Calculated properties

* SbCCl9 in No. 146: r2SCAN+D4 net magnetic moment 0.00 μB per atom
* YCdSn in No. 194: DFT-r2SCAN net magnetic moment 0.00 μB per atom
* PbMgO3 in No. 161: DFT-r2SCAN net magnetic moment 0.00 μB per atom
* MgP4 in No. 14: r2SCAN+rVV10 net magnetic moment 0.00 μB per atom
* Cs2PdGeCl6 in No. 225: r2SCAN+rVV10 net magnetic moment 0.00 μB per atom
* Li2SiF6 in No. 18: DFT-r2SCAN net magnetic moment 0.00 μB per atom
* Li4Mn2As3 in No. 44: DFT-r2SCAN net magnetic moment 1.00 μB per atom
* Gd3BSb in No. 221: DFT-r2SCAN net magnetic moment 4.38 μB per atom
* Ag2MnTeO6 in No. 163: DFT-PBE net magnetic moment 0.00 μB per atom
* Li2ThF6 in No. 87: DFT-HSE06 net magnetic moment 0.00 μB per atom
* Ba3Cd2O3Se2 in No. 160: r2SCAN+rVV10 net magnetic moment 0.00 μB per atom
* NiMnF8 in No. 12: r2SCAN+U (remark: the magnetic order is undecided) net magnetic moment 0.00 μB per atom
* Pt5GeSi in No. 123: DFT-r2SCAN net magnetic moment 0.00 μB per atom
* A15 V3Ir in Pm-3n: DFT-r2SCAN net magnetic moment 0.00 μB per atom
* Ba2CoSbO6 in No. 139: DFT-r2SCAN net magnetic moment 0.00 μB per atom
* LiCuTe in No. 216: r2SCAN+rVV10 net magnetic moment 0.00 μB per atom
* chalcopyrite CdGeAs2 in I-42d: DFT-r2SCAN net magnetic moment 0.00 μB per atom
* Li5Ni3Cu12 in No. 160: DFT-r2SCAN net magnetic moment 0.00 μB per atom
* Ba3Y2Fe3O12 in No. 146: r2SCAN+U (remark: the magnetic order is undecided) net magnetic moment 0.00 μB per atom
* Y2O2BrCl in No. 99: DFT-r2SCAN net magnetic moment 0.00 μB per atom
* BaAgTeF in P4/nmm: r2SCAN+rVV10 net magnetic moment 0.00 μB per atom
* Na2Ti2TeO8 in C2/m: r2SCAN+rVV10 net magnetic moment 0.00 μB per atom
* Li2MgPd in No. 225: DFT-PBE net magnetic moment 0.00 μB per atom
* CoF3 in No. 139: r2SCAN+U net magnetic moment 0.00 μB per atom